Calculated properties

adsorbate-free α-Al2O3(0001), ordered monolayer of the phosphonic acid C11H25O3P (R-PO(OH)2 → RPO3H* + H*, R = undecyl, H* on a surface anion), areal density 2.56 nm⁻², 1-molecule supercell by optB88-vdW on rev-vdW-DF2 geometries (remark: this kind of calculation missed its lab check; such changes were mostly too negative; protons moved, so the layer isn't quite the equation's product; includes a rearrangement of the surface) -> coating-induced work function change Δφ from the vacuum level shift under flat-band conditions -0.36 eV